Computed values

Task: estimate the PET-MAD-S 1.6 (machine-learned potential) result for the (11-20) surface of AgAl (P-6m2) (7.3 Å film).
Answer: γ_surf 1.03 J m⁻²

Task: estimate the SevenNet-0 (machine-learned potential) result for the (11-20) surface of In2Ga2AlAs5 (R3m) (6.2 Å film).
Answer: γ_surf 0.46 J m⁻²

Task: estimate the DFT-r2SCAN result for the (11-20) surface of ScInN2 (R-3m) (11.5 Å film).
Answer: γ_surf 2.30 J m⁻²

Q: What does SevenNet-l3i5 (machine-learned potential) give for the (100) surface of HfTiGe2Si2 (C2) (8.8 Å film)?
A: The γ_surf is 1.33 J m⁻².

Task: estimate the DFT (LDA) result for the (0001) surface of hexagonal Na3Bi (P63/mmc) (14.4 Å film).
Answer: γ_surf 0.30 J m⁻²

Q: What does revPBE give for the (110) surface of chalcopyrite AgInS2 (I-42d) (8.4 Å film) (remark: doubtful: it includes the strain energy of another functional's geometry)?
A: The γ_surf is 0.26 J m⁻².

Task: estimate the ADP (force field) result for the (0001) surface of hexagonal close-packed Zr (10.2 Å film).
Answer: γ_surf 0.89 J m⁻²
When Zr (α (hcp), P63/mmc) is measured, the mean surface energy is 1.9 J/m².

Task: estimate the DFT-PBEsol result for the (010) surface of Sb4S3Te3 (Cm) (6.1 Å film).
Answer: γ_surf 0.33 J m⁻²

Q: What does DFT (LDA) give for the (110) surface of Fe3Ni (Fm-3m) (7.9 Å film) (remark: doubtful: it includes the strain energy of another functional's geometry)?
A: The γ_surf is 2.93 J m⁻².

Task: estimate the DFT-PBEsol result for the (100) surface of HfZr4O10 (I4/m) (8.0 Å film).
Answer: γ_surf 2.48 J m⁻²

Task: estimate the PET-MAD-S 1.6 (machine-learned potential) result for the (010) surface of Ge5S2Te3 (Cm) (6.0 Å film).
Answer: γ_surf 0.39 J m⁻²

Task: estimate the DFT-PBE result for the (100) surface of InGa2As3 (Imm2) (6.1 Å film).
Answer: γ_surf 0.54 J m⁻²

Task: estimate the PBE+D3(BJ) result for the (100) surface of Rb2S3 (Cmc21) (15.1 Å film) (remark: doubtful: it includes the strain energy of another functional's geometry).
Answer: γ_surf 0.39 J m⁻²

Q: What does DFT-r2SCAN give for the (001) surface of MgHf2O5 (Cmcm) (10.5 Å film) (remark: doubtful: it includes the strain energy of another functional's geometry)?
A: The γ_surf is 1.93 J m⁻².

Q: What does PET-OMAD-S (machine-learned potential) give for the (11-20) surface of MgBC (P-6m2) (5.7 Å film)?
A: The γ_surf is 1.73 J m⁻².

Task: estimate the r2SCAN+D3(BJ)-ATM result for the (11-20) surface of TiO2 (P6222) (6.7 Å film) (remark: doubtful: it includes the strain energy of another functional's geometry).
Answer: γ_surf 0.65 J m⁻²
As measured, TiO2 (rutile, P42/mnm) has a mean surface energy of 2.2 J/m² (anhydrous surface).